Calculated properties

- aqueous [AlF2(OH)(H2O)3], octahedral, singlet: ωB97M-V/SMD//B3LYP-D4 with 12 explicit outer waters summed IAO partial charge of the outer waters 0.09 e
- Cu(111)-mediated conversion of the SiOC(CH₃)(CHC(CH₃)(O)) adsorbate to acetylacetonate and Si adspecies, acac: acetylacetonate: rev-vdW-DF2 (remark: not checked against measurements) energy of reaction with all species adsorbed separately 0.58 eV
- K₂Mg₅Sn₃ (space group I4/mmm), r2SCAN structure: r²SCAN + Boltzmann transport with a constant mean free path (remark: not checked against measurements) three-axis average of the transverse orbital MR at a field-mean free path product of 100 T nm 6.3 %, three-axis average of the transverse orbital MR at a field-mean free path product of 1000 T nm 140 %, orbital LMR at B × MFP = 100 T nm (mean of three axes) 2.4 %, orbital LMR at B × MFP = 1000 T nm (mean of three axes) 23 %
- 2×1-reconstructed (100) face of silicon with one hydrogen atom chemisorbed on every dimer atom, band of the N-C stretch of CH2 bonded to C and N (mixed with the rock of CH3 bonded to C; C-C stretch of CH3 bonded to C; the lower in wavenumber of 2 such; one mode per cell) at the reacting site after the step Si-H* + Hf(NEtMe)4 → Si-Hf(NEtMe)3* + HNEtMe, 1.2 nm² cell: rev-vdW-DF2 (remark: not checked against measurements; the product may have lower forms) IIR per cell (E ⊥ surface) 0.0 km/mol
- TaN (space group P-6m2), Oᵢ migration, in the slowest direction, within the (001) plane: RPBE + harmonic transition-state theory on rescaled r²SCAN geometries and vibrations (remark: not checked against measurements; a lower path may have been missed; most of the impurity would be trapped at vacancies, so a measured diffusivity would be lower) log10 of the diffusion coefficient in m²/s at 100 °C -66.4, log10 of the diffusion coefficient in m²/s at 400 °C -39.3, log10 of the diffusion coefficient in m²/s at 800 °C -26.7, Arrhenius activation energy Ea of diffusion at 400 °C 4.51 eV, log10 of the diffusion pre-exponential factor D0 (m²/s) at 400 °C -5.6
- aqueous cleavage of the Si-Cl bond of Si(OSiH3)(OH)2-Cl (a cluster model of SiO2 with leftover Cl) by water, 3 further explicit waters, in pure water, direct path with no adduct: DLPNO-CCSD(T)/CBS//B3LYP-D4 plus ωB97M-V/SMD solvation (remark: this method missed its lab check) Δ‡G at 25 °C (greatest increase from the reactants or any preceding local minimum) 45.8 kJ mol⁻¹, base-10 logarithm of the per-bond Eyring rate (s⁻¹) in neat water at 25 °C 4.8
- clean Ru(0001) surface, 1-octanethiol adsorbed, 1.57 nm² cell, gas at 10 Pa: transition-state theory on optB88-vdW//r²SCAN+rVV10 (remark: not checked against measurements; crowded by its periodic images) log10(θ) at adsorption-desorption equilibrium for the intact molecule, 250 °C, reactions ignored 0.0
- LiAl (space group Fd-3m), antisite mixing between the sublattices, long-range order parameter 0.00, where 1 is ordered and 0 random: LDA on PBEsol geometries (remark: a cell changed shape, which a film might not allow) density of states at the Fermi level 0.32 states/(eV atom), ΔE per atom with respect to the ideal crystal 0.082 eV/atom
- amorphous In-Ga-Zn-O (In:Ga:Zn = 1:1:2), O atom (bonded to 2 In and 1 Ga; 3.29 Å from the defect) at an O vacancy (charge +2; the missing O was bonded to 1 In, 1 Ga and 2 Zn; nearest metals Zn at 2.4 Å, Zn at 2.4 Å, Ga at 2.6 Å, Zn at 3.3 Å and Ga at 3.4 Å): DFT-r2SCAN (remark: not checked against measurements; a learned potential made the glass; includes a lasting rearrangement of the glass; without the cell's charged background, about 0.2 eV higher per unit of positive charge; with the core hole its sign may differ) O 1s XPS binding energy shift (initial-state approximation) referenced to the mean of all O sites in the defect-free film 0.12 eV, O 1s binding energy shift without final-state effects, relative to the same atom in the absence of the defect 0.02 eV
- wurtzite ZnO (space group P6₃mc), Sn atom occupying a Zn lattice site adjacent to a Zn vacancy, charge +1, spin 1/2, about C1 symmetry, nucleus: O with 4 Zn at 1.95 to 1.99 Å, 3.02 Å from the atom with the most spin: r²SCAN on HSE06 geometries ¹⁷O quadrupole coupling constant -0.68 MHz, spin density integrated over the atom's Voronoi cell 0.044 electrons
- amorphous MoO₃ with an OH density of 4.1 nm⁻², as a model of native Mo oxide, tetrakis(dimethylamido)hafnium adsorbed on a full inhibitor layer of butanethiol (bound by BuSH + OH* → C4H9S* + H2O; 4.1 per nm²), less one molecule per cell,, 1.46 nm² cell: r²SCAN+rVV10 (remark: not checked against measurements; one patch of a glass that a learned potential made) non-dissociative adsorption energy (negative if bound) -0.98 eV
- bare Pt(111) surface, ordered monolayer of the thiol C12H10S (R-SH → RS* + ½ H2, R = biphenyl-4-yl): rev-vdW-DF2 (remark: not checked against measurements; a small difference, which magnifies errors) ΔE_rxn per additional molecule for a coverage change from 3.75 to 4.28 nm⁻² (exothermic if negative) -1.1 eV, ΔE_rxn per additional molecule for a coverage change from 4.28 to 5.00 nm⁻² (exothermic if negative) 0.2 eV
- rutile TiO2 with 2 Mg for Ti and 2 O vacancies in 8 formula units, lowest arrangement found, stress-free, space group P1, the ideal rutile cell's axes a ≤ b: r²SCAN+rVV10 (remark: this method missed its lab check; the rutile cell is probably only metastable; undoped rutile TiO2 comes out much too soft) soft-mode frequency along the a axis 266 cm^-1, wavenumber of the soft transverse optical phonon polarised along b 131 cm^-1, soft-mode frequency ωs in the c direction 435 cm^-1, soft-mode share of the a-axis lattice permittivity 0.10, soft-mode fraction of the ionic dielectric tensor component ε_ion,bb 0.13, c-axis soft-mode contribution normalized to the c-axis ionic dielectric constant 0.16
- amorphous WO3 with 4.1 OH per nm² (a model of tungsten's native oxide), reaction OH* + Hacac → acac* + H2O (Hacac = acetylacetone (enol)), 1.46 nm² cell: r²SCAN+rVV10 (remark: not checked against measurements; one patch of a glass that a learned potential made; other bonds change too) adsorbed-product state energy with respect to the isolated reactants -0.03 eV, overall reaction energy, separated reactants to separated products 0.74 eV, ΔE_des (gaseous product) 0.77 eV
- reaction Al(Me-amd)* → Al* + Me-amd* on Al/Ir-terminated IrAl(110), Me-amd: N,N'-dimethylacetamidinate: RPBE//rev-vdW-DF2 (remark: the saddle has no imaginary mode on a rigid slab; DFT didn't follow the whole path) energy barrier for the surface reaction from the adsorbed initial state 2.00 eV
- the gas-phase dissociative electron attachment e⁻ + MoCp(NH2) → MoCp + NH2⁻: ωB97M-V//ωB97X-D3(BJ) (remark: not checked against measurements) 0 K thermochemical limit for the reaction 3.58 eV
- NbAs (space group I4₁md), freestanding 1.77-nm-thick (001)-oriented thin film, 12 atomic layers, unlike faces with the top one Nb-terminated, with 8.3 O atoms/nm² adsorbed in an ordered layer on the top face, 300 K, current along the less conductive in-plane <100> axis: DFT-r2SCAN (remark: not checked against measurements) Sharvin conductance per unit width with EF shifted by -0.2 eV 6.95 G₀/nm, Sharvin conductance per unit width with EF shifted by -0.1 eV 5.97 G₀/nm, Sharvin conductance per unit width with EF shifted by +0.1 eV 4.76 G₀/nm, Sharvin conductance per unit width with EF shifted by +0.2 eV 5.28 G₀/nm
- a free-standing (010) film of 4 cation layers cut from polar orthorhombic (Pca21) HfO2, polar axis c, with 2 H2O taken up on each face per 26 Å² cell: r²SCAN on r²SCAN+rVV10 geometries (remark: the same calculation in r2SCAN+rVV10 missed its lab check) surface energy (mean of both faces, relative to the crystal and free H2O at 0 K) -0.18 J m-2, energy of adsorption on the initially bare film, per H₂O (negative when energetically favoured) -1.849 eV
- dissociative electron attachment to gas-phase GaH₂(OH) yielding GaH(OH)⁻ + H: r²SCAN-D4//ωB97X-D3(BJ) (remark: not checked against measurements) 0 K thermochemical limit for the reaction 1.92 eV
- cyclic adsorbate cyclo[CH(CH₂CH₃)CH₂CH₂CH₂CH₂CH₂] on a Mo(110) slab: detailed balance with unit sticking on r²SCAN+rVV10//rev-vdW-DF2 (remark: the same calculation in rev-vdW-DF2 missed its lab check on binding energies) log₁₀ of the desorption rate coefficient in s⁻¹ at 200 °C 6.2, log₁₀ of the desorption rate coefficient in s⁻¹ at 300 °C 7.9, log₁₀ of the desorption rate coefficient in s⁻¹ at 400 °C 9.2
- solid Zn(C10H23B2N2)2 (C10H23B2N2 has SMILES CB1[C-](C)B(C)N(C(C)C)N1C(C)C), molecular crystal, space group P-1, 3 formula units per primitive cell, an ordered model of a disordered crystal: rev-vdW-DF2 mean Zn–B bond distance 2.425 Å, mean Zn–C bond distance 2.017 Å, closest intermolecular B···H contact 2.74 Å, closest intermolecular C···H contact 2.66 Å, closest intermolecular C···B contact 3.40 Å
- the gas-phase dissociation GeMe2I → GeMeI + CH3: PBE0-D3(BJ)//ωB97X-D3(BJ) (remark: not checked against measurements) bond dissociation energy at 0 K 1.80 eV
- TiAlN₂ (space group I4₁/amd), interstitial H, another low site, H next to 1 N, 0.90 Å from the nearest ideal N site: DFT-r2SCAN (remark: not checked against measurements) relative energy (above r2SCAN's most stable site, which has H next to 2 Ti and 4 N and 2 Al; without zero-point energy) 0.10 eV
- GaAs (F-43m) with S on 3.7% of the As sites (8.1×10²⁰ cm⁻³), periodic array of neutral dopants, at the undoped r2SCAN lattice, no spin-orbit coupling: LAK on r²SCAN geometries (remark: not checked against measurements) doped-to-undoped band velocity ratio at the Fermi surface, corrected for supercell band folding 0.88, unfolded-band spectral weight at kF 84 %, S-derived fraction of the band at the Fermi level EF 6.0 %, host band weight on the substitution site before doping (at the Fermi surface) 1.4 %